DFT results

Formula	Space group	System	Functional	Best power factor with holes, as a mean over directions, by a model fitted to full matrix elements [μW/(cm K²)]
ordered GaSe$_{0.5}$S$_{0.5}$	P6$_{3}$mc	carriers: holes	a model fitted to full electron-phonon transport (PBEsol, on bands fitted to HSE06's, with spin-orbit coupling)	6.8
lithium hydride	P6$_{3}$/mmc	carriers: holes	a model fitted to full electron-phonon transport (PBEsol, on bands fitted to HSE06's)	27
Mg$_{2}$Al$_{2}$Se$_{4}$S	P$\bar{3}$m1	-	a model fitted to full electron-phonon transport (PBEsol, on bands fitted to HSE06's, with spin-orbit coupling)	2.2
2H-PbI2	P-3m1	-	a model fitted to full electron-phonon transport (PBEsol, on bands fitted to HSE06's, with spin-orbit coupling)	2.2
LaHSe	P$\bar{6}$m2	carriers: holes	a model fitted to full electron-phonon transport (PBEsol, on bands fitted to HSE06's, with spin-orbit coupling)	7.4
YHSe	P$\bar{6}$m2	carriers: holes	a model fitted to full electron-phonon transport (PBEsol, on bands fitted to HSE06's)	8.8
K$_{5}$LiO$_{2}$S	P4/mmm	-	a model fitted to full electron-phonon transport (PBEsol, on bands fitted to HSE06's, with spin-orbit coupling)	2.9
chalcopyrite LiGaTe2	I-42d	carriers: holes	a model fitted to full electron-phonon transport (PBEsol, on bands fitted to HSE06's, with spin-orbit coupling)	6.1
Li2Ga2TeSe3	C2	-	a model fitted to full electron-phonon transport (PBEsol, on bands fitted to HSE06's, with spin-orbit coupling)	4.6
Ra$_{2}$AuBi	Fm$\bar{3}$m	carriers: holes	a model fitted to full electron-phonon transport (PBEsol, on bands fitted to HSE06's, with spin-orbit coupling)	29